Calculations on R-Nb2O5 [C2/m] (+1.5% biaxial strain in the (100) plane) with DFT-LDA yield a conduction-band effective mass of 0.74 m₀. In the lab, Nb2O5 (α) shows an electron mass of 4 m_e (oxygen-deficient, n-type, Seebeck effect). With r²SCAN+D3(BJ), we obtain for orthorhombic C14H8ClNO2 [P212121, orthorhombic] (at 4.5 GPa) (remark: without LO-TO splitting) an ω_max(Γ) of 3273 cm^-1. Calculations on hexagonal ZrWN2 [P-6, hexagonal] with r2SCAN meta-GGA yield a cell length a of 5.273 Å, a c lattice constant of 5.863 Å, a theoretical density of 10.69 g/cm^3 and an average distance from each atom to its closest neighbor of 2.102 Å. With SevenNet-0 (machine-learned potential), we obtain for rhombohedral CdSnSe [R3m, rhombohedral] (remark: doubtful: it relaxed to a cell whose proportions differ from the given one's by over 8%) a Hill-averaged shear modulus GH of 5.65 GPa, a polycrystalline Young's modulus (Hill) of 15.71 GPa, a stiffness matrix element C11 of 35.60 GPa, a stiffness matrix element C12 of 19.26 GPa, a stiffness matrix element C13 of 9.75 GPa and a stiffness matrix element C33 of 69.50 GPa.